| crystal | symmetry | theory | lowest q = 0 optical phonon frequency ν_opt (minus sign if imaginary) [cm⁻¹] |
|---|---|---|---|
| Sr2PdPtBi2 | Pc | MACE-MPA-0 (machine-learned potential) | 14.53 |